DFT results

* rhombohedral InGaZnO$_4$ (R3m) with Nb substituting for 11.1% of the Ga (1.4×10²¹ dopants per cm³), non-SOC calculation, crystal with distinct Ga and Zn layers, ordered array of charge-neutral dopants, local symmetry C$_s$, undoped lattice constants from r2SCAN: r2SCAN (remark: not checked against measurements; another form is close in energy, and other methods may prefer it) mean energy of the lowest majority-spin Nb d level in the conduction band (above the valence band edge) 2.79 eV, bottom of the lowest majority-spin Nb d level in the conduction band (above the valence band edge) 2.73 eV, top of the lowest majority-spin Nb d level in the conduction band (above the valence band edge) 2.82 eV, occupation of the lowest conduction-band Nb d level in the majority spin channel 100 %, share on Nb of the lowest majority-spin Nb d level in the conduction band 69 %